| Formula | Symmetry | Functional | Average volume per atom [Å³/atom] |
|---|---|---|---|
| ordered Ta0.5Nb0.5N | P-6m2, No. 187 | PET-OMat-S (machine-learned potential) | 11 |